Computed values

r2SCAN meta-GGA predicts that Cu2ZrCl6 (P-3) has a net magnetization of 0.0 μ_B/atom.
r2SCAN meta-GGA gives MgCaF₄ (I4₁/a) a net magnetization of 0.0 μ_B/atom.